Computed values

When Ge₂SeS [R3m] (temperature: 300) is calculated with Boltzmann equation in r2SCAN+rVV10, the r2SCAN BTE lattice thermal conductivity at room temperature, averaged over x, y and z is 5.23 W/(m·K), the lowest directional κL at room temperature (r2SCAN, phonon BTE) is 1.20 W/(m·K), the κL anisotropy (max/min) at room temperature from the r²SCAN phonon BTE is 6.05, the mean ratio of phonon line width to phonon frequency at room temperature (DFT-BTE, r2SCAN) is 2.10 % and the fraction of the phonon thermal conductivity carried by interband tunneling at room temperature (r2SCAN BTE) is 2.00 %.
When the (110) surface of K2PdP2 [Cmcm] is calculated with r2SCAN+rVV10, the E_vac − E_VBM is 1.78 eV.
We ran r2SCAN on MoTaCN [P3m1] and found that its V/N is 10.6 Å³/atom.
When SrThAsP [R3m] is calculated with DD-RSH-CAM with spin-orbit coupling, the calculated bandgap difference (lowest direct − fundamental, DD-RSH-CAM) is 0.37 eV.
We ran r2SCAN on MgNb2Ni3Sb4 [I-42d] and found that its net spin moment is 0.00 μ_B/atom.
We ran r2SCANh on Hf₆Al₁₂ScLa₆Ca₆SbO₄₈ [R3̄] and found that its calculated bandgap is 3.21 eV.
When the (100) surface of Cs5SiBiAs2 [P21/m] is calculated with r2SCAN, the E_vac − E_VBM is 1.76 eV.
When Ga₄SiO₈ [C2/m] is calculated with Boltzmann equation in r2SCAN, the fraction of the phonon thermal conductivity carried by interband tunneling at room temperature (r2SCAN BTE) is 4.24 %, the κL anisotropy (max/min) at room temperature from the r²SCAN phonon BTE is 2.18, the lowest directional κL at room temperature (r2SCAN, phonon BTE) is 7.47 W/(m·K), the mean ratio of phonon line width to phonon frequency at room temperature (DFT-BTE, r2SCAN) is 2.37 % and the isotropic average of the lattice thermal conductivity at room temperature at the r2SCAN level is 11.3 W/(m·K).
When SnGa₂S₃ [P3m1] is calculated with r2SCAN+rVV10, the bulk elastic modulus is 29 GPa.
When VWO4 [I41md] is calculated with r2SCAN+DMFT at 600 K with no U on the anions, paramagnetic, at long wavelengths, the long-wavelength refractive index from DMFT is 2.89.
When Re3CoOs [Pmma] is calculated with r2SCAN, the calculated bandgap is 0.00 eV.
We ran r2SCAN on γ-BiB₃O₆ and found that its rigidity modulus is 112 GPa and its Young modulus is 267 GPa.
We ran r2SCAN on ilmenite-type AgSbO₃ and found that its formation energy is -1.13 eV/atom.
When a Ni₂CoFe(112) slab [P4₂/mmc] is calculated with r2SCAN, the surface formation energy is 2.37 J/m2.
We ran r2SCAN on a Zn₅Rb₂Sb₄(100) slab [Cmcm] and found that its surface formation energy is 0.28 J/m2.
When Th5AlSi2 [I4/mcm] is calculated with r2SCAN (remark: the magnetic order is undecided), the maximum local magnetic moment is 0.04 μB, the net magnetization is 0.03 T and the spin polarization ratio at the Fermi energy (absolute value) is 1 %.
When SnInPt₄Ir₂ [P4/mmm] (gap: HSE06) is calculated with PBEsol, with independent particles, the thickness for OD 3 at 193 nm is 59 nm, the Re(ñ) of the film at 193 nm is 2.03 and the imaginary part of the film's refractive index at 193 nm is 1.77.
When HfSe₂O₆ [P3̄] is calculated with r2SCAN+D4, the V/N is 15.2 Å³/atom.
We ran DD-r2SCANH with spin-orbit coupling on In₂CdGeN₄ [I4̄] and found that its calculated bandgap is 0.95 eV.
When Zn₂NiTi [Fm3̄m] is calculated with r2SCAN, the mass density is 7.51 g/cc, the energy above the lowest-energy combination of other phases is 95 meV per atom, the E_coh is 3.31 eV/atom and the total density of states (TDOS) at EF is 0.49 per eV per atom.
We ran r2SCAN with the gap of HSE06, with independent particles on BiPbO₂I [Cmcm] and found that its imaginary part of the film's refractive index at 633 nm is 0.00 and its Re(ñ) of the film at 633 nm is 2.56.
We ran r2SCAN+rVV10 on a PrNaGeTeS₂(011̄2) slab [P3m1] and found that its surface formation energy is 0.50 J/m2.
When Th₆Y₃N₈ [P3̄1m] is calculated with r2SCAN, the rigidity modulus is 86 GPa and the Young modulus is 216 GPa.
We ran r2SCAN+rVV10 on InZn₂AsSe₂ [P3m1] and found that its formation energy is -0.63 eV/atom.